## ordered Mg0.5Cd0.5Se (R3m, rhombohedral), n-type conduction
r²SCAN+SOC results
S at carrier concentration 1e+18 cm⁻³ and T = 300 K: -261 μV K⁻¹
S at carrier concentration 1e+19 cm⁻³ and T = 300 K: -98 μV K⁻¹
S at carrier concentration 1e+20 cm⁻³ and T = 300 K: -26 μV K⁻¹

## Zr2ON2 (P1, triclinic), n-type conduction
HSE06+SOC results
S at carrier concentration 1e+18 cm⁻³ and T = 300 K: -436 μV K⁻¹
S at carrier concentration 1e+19 cm⁻³ and T = 300 K: -242 μV K⁻¹
S at carrier concentration 1e+20 cm⁻³ and T = 300 K: -84 μV K⁻¹

## ScCuBaTe3 (Cmcm, orthorhombic), n-type conduction
r²SCAN+SOC results
remark: The undoped crystal's own electrons and holes change the coefficient by 10 μV/K or more up to 10¹⁸ per cm³ at 300 K, up to 10¹⁹ at 600 K and up to 10²⁰ at 900 K, and the second set's often at heavier doping and lower temperature too. Those values, of which some even have their sign reversed, hang on the gap, and on giving electrons and holes the same relaxation time. r2SCAN usually makes a gap too narrow. HSE06 gives these bands a gap of 0.60 eV
S at carrier concentration 1e+18 cm⁻³ and T = 300 K: -432 μV K⁻¹
S at carrier concentration 1e+19 cm⁻³ and T = 300 K: -250 μV K⁻¹
S at carrier concentration 1e+20 cm⁻³ and T = 300 K: -93 μV K⁻¹
S at carrier concentration 1e+21 cm⁻³ and T = 300 K: -29 μV K⁻¹

## Ag2SeO4 (Fddd, orthorhombic), n-type conduction
HSE06+SOC results
S at carrier concentration 1e+18 cm⁻³ and T = 300 K: -366 μV K⁻¹
S at carrier concentration 1e+19 cm⁻³ and T = 300 K: -179 μV K⁻¹
S at carrier concentration 1e+20 cm⁻³ and T = 300 K: -52 μV K⁻¹

## SrF4 (C2/m, monoclinic), free holes
r²SCAN+SOC results
S at carrier concentration 1e+18 cm⁻³ and T = 300 K: 789 μV K⁻¹
S at carrier concentration 1e+19 cm⁻³ and T = 300 K: 591 μV K⁻¹
S at carrier concentration 1e+20 cm⁻³ and T = 300 K: 394 μV K⁻¹
S at carrier concentration 1e+21 cm⁻³ and T = 300 K: 205 μV K⁻¹

## LaI3 (Cmcm, orthorhombic), free holes
r²SCAN+SOC results
S at carrier concentration 1e+18 cm⁻³ and T = 300 K: 451 μV K⁻¹
S at carrier concentration 1e+19 cm⁻³ and T = 300 K: 258 μV K⁻¹
S at carrier concentration 1e+20 cm⁻³ and T = 300 K: 100 μV K⁻¹
S at carrier concentration 1e+21 cm⁻³ and T = 300 K: 30 μV K⁻¹

## Sr5Bi3F (I4/mcm), holes
r²SCAN+SOC results
remark: The undoped crystal's own electrons and holes change the coefficient by 10 μV/K or more up to 10¹⁸ per cm³ at 300 K, up to 10¹⁹ at 600 K and up to 10¹⁹ at 900 K, and the second set's often at heavier doping and lower temperature too. Those values hang on the gap, and on giving electrons and holes the same relaxation time. r2SCAN usually makes a gap too narrow. HSE06 gives these bands a gap of 0.01 eV
S at carrier concentration 1e+18 cm⁻³ and T = 300 K: 229 μV K⁻¹
S at carrier concentration 1e+19 cm⁻³ and T = 300 K: 130 μV K⁻¹
S at carrier concentration 1e+20 cm⁻³ and T = 300 K: 50 μV K⁻¹

## Sn2TeSe6 (C2/m, monoclinic), free holes
HSE06+SOC results
S at carrier concentration 1e+18 cm⁻³ and T = 300 K: 500 μV K⁻¹
S at carrier concentration 1e+19 cm⁻³ and T = 300 K: 305 μV K⁻¹
S at carrier concentration 1e+20 cm⁻³ and T = 300 K: 133 μV K⁻¹
S at carrier concentration 1e+21 cm⁻³ and T = 300 K: 32 μV K⁻¹

## SnBaSi3O9 (P-6c2, hexagonal), n-type conduction
HSE06+SOC results
S at carrier concentration 1e+18 cm⁻³ and T = 300 K: -408 μV K⁻¹
S at carrier concentration 1e+19 cm⁻³ and T = 300 K: -217 μV K⁻¹
S at carrier concentration 1e+20 cm⁻³ and T = 300 K: -67 μV K⁻¹

## Zr3O3N2 (Cmcm, orthorhombic), n-type conduction
HSE06+SOC results
S at carrier concentration 1e+18 cm⁻³ and T = 300 K: -557 μV K⁻¹
S at carrier concentration 1e+19 cm⁻³ and T = 300 K: -361 μV K⁻¹
S at carrier concentration 1e+20 cm⁻³ and T = 300 K: -180 μV K⁻¹
S at carrier concentration 1e+21 cm⁻³ and T = 300 K: -57 μV K⁻¹

## CdGaSbTe (R3m), electrons
HSE06+SOC results
S at carrier concentration 1e+18 cm⁻³ and T = 300 K: -127 μV K⁻¹
S at carrier concentration 1e+19 cm⁻³ and T = 300 K: -44 μV K⁻¹

## Cu2MgSnTe4 (I-42m), electrons
r²SCAN+SOC results
remark: The undoped crystal's own electrons and holes change the coefficient by 10 μV/K or more up to 10¹⁹ per cm³ at 600 K and up to 10²⁰ at 900 K, and the second set's often at heavier doping and lower temperature too. Those values hang on the gap, and on giving electrons and holes the same relaxation time. r2SCAN usually makes a gap too narrow. HSE06 gives these bands a gap of 0.75 eV
S at carrier concentration 1e+18 cm⁻³ and T = 300 K: -387 μV K⁻¹
S at carrier concentration 1e+19 cm⁻³ and T = 300 K: -207 μV K⁻¹
S at carrier concentration 1e+20 cm⁻³ and T = 300 K: -74 μV K⁻¹
S at carrier concentration 1e+21 cm⁻³ and T = 300 K: -36 μV K⁻¹